Calculated properties

Calculations on SrCeO3 (space group Pnma) with HSE06, with a core hole and no reference yield a mean O 1s core-level binding energy from HSE06 core-hole calculations of 525.68 eV.
Calculations on CaSnO3 (space group Pnma) with HSE06, with a core hole and no reference yield a mean O 1s core-level binding energy from HSE06 core-hole calculations of 526.19 eV.
With HSE06, with a core hole and no reference, we obtain for monoclinic Ce3Th4O14 (space group #12) a mean O 1s core-level binding energy from HSE06 core-hole calculations of 525.93 eV.
With HSE06, with a core hole and no reference, we obtain for K2V3O8 fresnoite (element: O) a mean O 1s core-level binding energy from HSE06 core-hole calculations of 528.36 eV.
Calculations on tetragonal ThTiO4 (space group #141) with HSE06, with a core hole and no reference yield a mean O 1s core-level binding energy from HSE06 core-hole calculations of 526.25 eV.